Q: What does PET-OMat-S+D3(BJ) (machine-learned potential) give for Bi4Sb2Te9 [Cm]?
A: The V/N is 33 Å³ per atom.

Task: estimate the r²SCAN result for CaPd4O8 [R-3m].
Answer: V/N 14 Å³ per atom